Calculated properties

formula & symmetry & system & theory & result \\
\hline
36H-SiC & P3m1 & -0.5% biaxial strain in the (0001) plane & GGA-PBEsol & strain normal to the (0001) plane 0.109 % \\
cubic Mo3Al & Fm-3m, no. 225 & - & PET-OMat-S (machine-learned potential) & bulk modulus 213 GPa \\